{"formula": "Mo6TaTi", "sg": "P4/mmm", "case": "ε = +3% along [100], all other strain components zero", "xc": "PBE", "average nearest-neighbor distance ⟨d_NN⟩ [Å]": 2.749, "smallest first-neighbour distance of titanium [Å]": 2.745, "maximum distance from Ti to its first-shell neighbors [Å]": 2.803}